r2SCAN+rVV10 gives Ba2PtGe [R3m] a DOS(E_F) (with SOC) of 0.68 per eV per atom.
DD-RSH-CAM predicts that a Li_Mg center in ordered Mg0.2Cd0.8Te [I-4m2] (remark: further charges may be stable) has a transition level (+/−) above E_v of 0.25 eV and a transition level (+/−) below E_c of 2.05 eV.
hybrid DFT (HSE06) predicts that H_i–Sr_Zr in monoclinic zirconium(IV) oxide [P21/c] (remark: the host may rearrange around Sr_Zr–H_i(+2); a lower state of Sr_Zr–H_i(+2) may be missing; the host may rearrange around Sr_Zr(+2)) has a pair binding energy (positive = bound) for Fermi level at the host's own trapped hole's level of 0.24 eV.
DFT (r2SCAN) predicts that the Ti–Zr antisite pair in ordered Zr0.75Ti0.25N [R-3m] (charge: 0) has an energy required to interchange two atoms on nearby lattice sites of 0.14 eV.
DFT (r2SCAN) predicts that Y2BiO2 (103) [I4/mmm] (O termination above Y2Bi) has a Δz of surface O (positive away from the slab center) of 0.02 Å.
DFT (r2SCAN) predicts that a random substitutional alloy of Rh0.267Al0.733P [F-43m] has an average first-neighbour Al–P interatomic distance of 2.37 Å and an average first-neighbour Rh–P interatomic distance of 2.28 Å.
hybrid DFT (HSE06) predicts that Zn3Ta2O8 (110) [C2/c] (2 O termination above Zn, from the bulk band edges) has a VBM depth below vacuum of 8.47 eV.
PBE0 gives Li_i–La_Hf in m-hafnium(IV) oxide (remark: the host may rearrange around La_Hf(+1)) a pair binding energy (positive = bound) for La_Hf[+] + Li_i[+] ⇌ (La_Hf-Li_i)[2+] of 0.06 eV.